Calculated properties

At the rev-vdW-DF2 level, Rh(acac) adsorbed on Rh(100) (acac: acetylacetonate) shows a shortest Rh-Rh bond length at the adsorbate/surface interface of 2.50 angstrom, a shortest C-Rh distance (adsorbate C, surface Rh) of 2.21 angstrom, a shortest O-Rh distance (adsorbate O, surface Rh) of 2.02 angstrom, a maximum C-C bond length within the adsorbate of 1.51 angstrom, a largest C-O bond length inside the adsorbate of 1.35 angstrom and an adsorbate Rh–O bond length of 1.95 angstrom.